First-principles data

When hydrolytic cleavage of the silicon–nitrogen bond of the SiBN model compound SiF$_{3}$-NHBH$_{2}$ by H$_{3}$O⁺ in aqueous acid (1 M etchant, 3 more waters treated explicitly, associative channel) is calculated with ωB97M-V/SMD//B3LYP-D4 (remark: this method missed its lab check; probably too high, as the hydronium must stay beside the bond), the ΔE$_{el}$(separated reactants → reactant complex) is -20.2 kJ/mol, the electronic energy of TS1 (Si–O bond formation) relative to the isolated reactants is -17.9 kJ/mol, the electronic energy of INT1 (adduct) relative to the isolated reactants is -26.6 kJ/mol, the electronic energy of TS2 (Si–O bond formation) relative to separated reactants is 21.0 kJ/mol, the electronic energy of the second reaction intermediate (adduct) measured from the reactants at infinite separation is -9.1 kJ/mol and the E$_{elec}$(TS3, H transfer) − ΣE_elec(isolated reactants) is 4.3 kJ/mol.

When the aqueous cleavage of the Si-Si bond of SiF2-Si on an edge of a ten-atom cage cut from silicon and capped with H, as on a (100) face (a cluster model of silicon) by water (helped by NH3) (3 further explicit waters, etchant at 1 mol/L, associative path) is calculated with ωB97M-V/SMD//B3LYP-D4 (remark: this method missed its lab check), the ΔE$_{el}$(separated reactants → reactant complex) is -38.8 kJ/mol, the electronic energy of TS1 (Si–O bond formation) relative to the isolated reactants is -40.3 kJ/mol, the electronic energy of INT1 (adduct) relative to the isolated reactants is -50.5 kJ/mol, the ΔE(TS2, H transfer) relative to separated reactants is -45.5 kJ/mol, the electronic energy of the second reaction intermediate (adduct) measured from the reactants at infinite separation is -100.0 kJ/mol and the electronic energy of the third transition state relative to the separated reactants (Si-Si breaks) is -65.0 kJ/mol.

When the aqueous cleavage of the Si-N bond of Si(OH)2F-NHSiH3 (a cluster model of silicon nitride) by HO2⁻ (keeping its O-O bond) (3 further explicit waters, etchant at 1 mol/L, associative path) is calculated with ωB97M-V/SMD//B3LYP-D4 (remark: this method missed its lab check), the ΔE$_{el}$(separated reactants → reactant complex) is -84.7 kJ/mol, the electronic energy of TS1 (Si–O bond formation) relative to the isolated reactants is -66.9 kJ/mol, the electronic energy of INT1 (adduct) relative to the isolated reactants is -96.1 kJ/mol, the ΔE(TS2, H transfer) relative to separated reactants is -52.0 kJ/mol, the electronic energy of the second reaction intermediate (adduct) measured from the reactants at infinite separation is -59.6 kJ/mol and the relative electronic energy of TS3 (Si-N scission, separated reactants set to zero) is -46.0 kJ/mol.

We ran ωB97M-V/SMD//B3LYP-D4 on the Si-Si bond-breaking attack of OH⁻(aq) on the SiH$_{2}$(SiH$_{3}$)-SiH$_{3}$ cluster model of silicon (1 M etchant, 4 more waters treated explicitly, associative channel) (remark: this method missed its lab check) and found that its ΔE$_{el}$(separated reactants → reactant complex) is -22.6 kJ/mol, its electronic energy of TS1 (Si–O bond formation) relative to the isolated reactants is -17.8 kJ/mol, its electronic energy of INT1 (adduct) relative to the isolated reactants is -25.2 kJ/mol, its E$_{elec}$ of the Si–Si cleavage transition state TS2 relative to the sum of the isolated reactant energies is -13.7 kJ/mol, its ΔE$_{elec}$ of INT2 (bond broken, new group on the center) vs. separated reactants is -26.5 kJ/mol and its E$_{elec}$(TS3, H transfer) − ΣE_elec(isolated reactants) is -12.5 kJ/mol.